DFT results

crystal, theory, remark, minimum Ru-Ru bond length between adsorbate and surface [Å], nearest surface Ru distance from adsorbate C [Å], nearest surface Ru distance from adsorbate O [Å], d_max(Ru-C) within the adsorbate [Å], "r_max(C–C), adsorbate-internal bonds [Å]", d_max(C-O) within the adsorbate [Å]
Ru(CH3C(CH2)C(CH2)CH2)(CO)3(ads) on Ru(10-15), rev-vdW-DF2, "some starts fell apart, so it may be short-lived", 2.67, 2.05, 2.35, 2.21, 1.51, 1.26